Calculations on C on Si's site next to Mg on Si's site in 4H-SiC in P63mc (4H polytype, charge -1, spin 1/2, on the quasi-cubic site of Si and the quasi-cubic site of Si, about C1 symmetry) with HSE yield a net spin on all the C atoms of 0.91 electrons, a net spin on all the Mg atoms of 0.06 electrons and a net spin on all the Si atoms of 0.04 electrons.
With r²SCAN, we obtain for a Si dangling bond (backed by two Si and one O) with added Cl near the interface of SiO2 on Si0.75Ge0.25(001) strained to Si (0.8 Å into the Si0.75Ge0.25 from interface 2) (remark: one site in one model; the site was built around H, so may be tight; a lower structure may be missing; not checked against measurements) a binding energy (positive if bound) relative to a free Cl atom (charge 0 before and after) of 2.88 eV, a binding energy (positive if bound) relative to a free Cl atom (Fermi level at the VBM of Si0.75Ge0.25) of 2.81 eV, a binding energy (positive if bound) relative to a free Cl atom (Fermi level at mid-gap of Si0.75Ge0.25) of 2.88 eV and a binding energy (positive if bound) relative to a free Cl atom (Fermi level at the CBM of Si0.75Ge0.25) of 2.88 eV.
With r²SCAN, we obtain for Mg at the coincidence interface of Mo(110) with Si-terminated 3C-SiC(111) (substituting for Mo 1.0 Å from the interface plane, one solute atom per 0.84 nm², matched at 6:5 surface cells, rotated by 19.5°, SiC strained by 2.3% and 0.2%) (remark: not checked against measurements; an idealized interface, with no sites tried inside the SiC) a segregation energy from a substitutional site in bulk Mo (negative if bound) of -0.53 eV.
With r²SCAN ΔSCF on HSE06 geometries, we obtain for an In atom (bonded to 5 O at 2.20 to 2.46 Å and 1 Al at 2.89 Å; 1.8 Å from the defect's centre; 1.0 Å into the amorphous In3GaZn2O8 from the interface) at an O vacancy (charge 0; 0.6 Å into the amorphous In3GaZn2O8 from the interface) in a stack of a-Al₂O₃/a-In₃GaZn₂O₈ stack (remark: atoms' shifts narrowly missed their lab check; one small model of the interface) a core-level In 3d binding-energy shift (relative to the same atom without the defect) of -0.47 eV.